Computed values

Task: estimate the PET-OMat-S (machine-learned potential) result for ZrRuSi2 [P4/mmm, #123] (remark: without LO-TO splitting).
Answer: highest zone-center phonon frequency 365 cm⁻¹